Calculated properties

[r2SCAN + defect scattering theory] scandium trialuminide (No. 221), molybdenum-on-scandium substitution (Mo_Sc) (remark: not checked against measurements): Δρ0/c in the dilute limit = 14.3 μΩ cm per at.%
[ωB97M-V//ωB97X-D3(BJ)] gaseous HOI, name: hypoiodous acid: positive-ion energy change on relaxing from the neutral's geometry = -0.10 eV, energy change on structural relaxation of the anion after vertical electron attachment = -1.00 eV